Computed values

| crystal | symmetry | case | functional | remark | ballistic quantum conductance at ΔEF = -0.2 eV [G₀] | ballistic quantum conductance at ΔEF = -0.1 eV [G₀] | ballistic quantum conductance at ΔEF = +0.1 eV [G₀] | ballistic quantum conductance at ΔEF = +0.2 eV [G₀] |
|---|---|---|---|---|---|---|---|---|
| orthorhombic IrSi (iridium monosilicide) | Pnma, #62 | free-standing wire, 0.81 nm across and running along [100],, longitudinal transport at 300 K, one 20-atom Ir10Si10 unit per period | r²SCAN | not checked against measurements; partly reconstructed from the ideal cut | 1.26 | 1.53 | 1.31 | 1.04 |